DFT results

H:Si0.5Ge0.5(100)-(2×1) with both atoms of every dimer singly H-terminated, N atom (bonded to H, and to Si of the surface) of intact adsorbed NH, adsorbed at an areal density of 0.82/nm² by PBEsol ΔSCF on r2SCAN+rVV10 geometries (remark: not checked against measurements; one random arrangement of the alloy; at best metastable, as a reacted form is lower; a bond of the surface opens) -> N 1s BE shift from N with 3 bonded H neighbors in NH3 vapor -4.84 eV
Si3N4 on the polar faces of GaN, N atom (bonded to 3 Ga at 1.84 to 1.86 Å; 2.6 Å from the defect's centre; 0.9 Å into the GaN from the interface at the N face (000-1) of GaN) at interstitial H (charge -1; 1.0 Å into the amorphous Si3N4 from the interface at the N face (000-1) of GaN) in a stack by r2SCAN ΔSCF on HSE06 geometries (remark: atoms' shifts narrowly missed their lab check; one small model of the interface) -> N 1s core-level shift (CLS) referenced to the same atom in the defect-free cell -0.38 eV
CoSi2(111) without adsorbates, its outer trilayer consisting of one Co plane between two Si planes, N atom (bonded to 2 C and Ta; N-C 1.45 to 1.46 Å, N-Ta 1.98 Å) of intact adsorbed Ta(NMe2)5, adsorbed at an areal density of 0.91/nm² by PBEsol ΔSCF on r2SCAN+rVV10 geometries (remark: not checked against measurements; at best metastable, as a reacted form is lower; the hole is probably overscreened in this small cell; a charge-transfer final state, so the main line may lie higher) -> core-level N 1s binding-energy shift (relative to N bonded to 2 C and Ta in gaseous Ta(NMe2)5, a mean over 5 such atoms, after adding the adsorbate-free surface's work function) 1.43 eV